First-principles data

## CaNb2O(P4O13)(P2O7) (C2/m)
DFT-r2SCAN results
ε_elec from r2SCAN: 2.84

## NdScBr3 (C2/m)
DFT-r2SCAN results
ε_elec from r2SCAN: 7.39

## perovskite barium stannate
DFT-r2SCAN results
ε_elec from r2SCAN: 4.31
experiment: electronic permittivity = 3.39 (cubic perovskite, single crystal)

## LaRhO3 (Pnma)
DFT-r2SCAN results
ε_elec from r2SCAN: 9.74

## Mg2Zn3SeS4 (Cmc2_1)
DFT-r2SCAN results
ε_elec from r2SCAN: 4.82

## NaMgBO3 (C2/c)
DFT-r2SCAN results
ε_elec from r2SCAN: 2.60

## SrZnOTe (P63mc)
DFT-r2SCAN results
ε_elec from r2SCAN: 5.45

## GeSi7 (P-43m)
DFT-r2SCAN results
ε_elec from r2SCAN: 12.04

## MgSn(BO3)2 (R-3)
DFT-r2SCAN results
ε_elec from r2SCAN: 3.17

## Zn2GeSiN4 (Pmn2_1)
DFT-r2SCAN results
ε_elec from r2SCAN: 5.13

## Ca4HgSe5 (R3m)
DFT-r2SCAN results
ε_elec from r2SCAN: 5.00

## ilmenite-type magnesium metastannate
DFT-r2SCAN results
ε_elec from r2SCAN: 3.57

## TaNbO4 (I4_1md)
DFT-r2SCAN results
ε_elec from r2SCAN: 11.51

## BaBe2Si2O7 (Pmn2_1)
DFT-r2SCAN results
ε_elec from r2SCAN: 2.90

## defect chalcopyrite zinc indium telluride
DFT-r2SCAN results
ε_elec from r2SCAN: 8.53

## Mg2Cd2TeSe3 (C2)
DFT-r2SCAN results
ε_elec from r2SCAN: 5.41

## In3AlAs4 (P-43m)
DFT-r2SCAN results
ε_elec from r2SCAN: 10.96

## palladium thiophosphate (P-3m1)
DFT-r2SCAN results
ε_elec from r2SCAN: 6.45

## scandium selenite (P6_3/m)
DFT-r2SCAN results
ε_elec from r2SCAN: 3.35

## gold(III) phosphate (C2/c)
DFT-r2SCAN results
ε_elec from r2SCAN: 4.00

## forsterite (Mg2SiO4) (Pnma)
DFT-r2SCAN results
ε_elec from r2SCAN: 2.73

## LiSiB (F-43m)
DFT-r2SCAN results
ε_elec from r2SCAN: 10.70

## BaGe6N8 (Imm2)
DFT-r2SCAN results
ε_elec from r2SCAN: 5.12

## BaGe4O9 (P321)
DFT-r2SCAN results
ε_elec from r2SCAN: 3.22

## K3BiO3 (P2_13)
DFT-r2SCAN results
ε_elec from r2SCAN: 3.12

## sodium tellurite (P2_1/c)
DFT-r2SCAN results
ε_elec from r2SCAN: 3.31

## Na5AsSe4Br2 (Amm2)
DFT-r2SCAN results
ε_elec from r2SCAN: 3.69

## LiMg2GaSe4 (I-42m)
DFT-r2SCAN results
ε_elec from r2SCAN: 4.70

## wurtzite-derived zinc titanium nitride
DFT-r2SCAN results
ε_elec from r2SCAN: 7.25

## cadmium metagermanate (C2/c)
DFT-r2SCAN results
ε_elec from r2SCAN: 3.72

## Sr4OF6 (P4_2/nmc)
DFT-r2SCAN results
ε_elec from r2SCAN: 2.30

## La2ReO5 (I4/m)
DFT-r2SCAN results
ε_elec from r2SCAN: 4.94